| Crystal | Case | Theory | Remark | Result |
|---|---|---|---|---|
| hydrogenated amorphous silicon carbonitride (SiCN:H) with 39% H (modelled as Si36N22C28H54) | reaction Si-CH3 + CH3OH → Si-OCH3 + CH4 of one molecule with one Si-CH3 bond, at one 1.87 Å bond picked as typical, with the attacked Si bonded to 1 N and 3 C, and the leaving C to 3 H and 1 Si at angles of 111°, 111° and 112° to the bond, with the molecule beside it, before it reacts | r2SCAN+rVV10 | the glass is a bond-switching model | QTAIM charge of the attacked Si center 2.88 e; atoms-in-molecules (AIM) net charge of the leaving carbon -0.71 e; Bader charge of the molecule-derived O -1.20 e; net atomic charge of the transferred H from Bader analysis 0.61 e |
| organosilica glass (SiCOH) with Si:CH3 = 3:2 (model composition Si27C18O45H54) | reaction Si-CH3 + HBr → Si-Br + CH4 of one molecule with one Si-CH3 bond, at one 1.84 Å bond picked as typical, with the attacked Si bonded to 3 O and 1 C, and the leaving C to 3 H and 1 Si at angles of 110°, 112° and 112° to the bond, at the transition state | r2SCAN+rVV10 | the glass is a bond-switching model | QTAIM charge of the attacked Si center 3.15 e; atoms-in-molecules (AIM) net charge of the leaving carbon -0.44 e; Bader charge of the molecule-derived Br -0.64 e; net atomic charge of the transferred H from Bader analysis 0.08 e |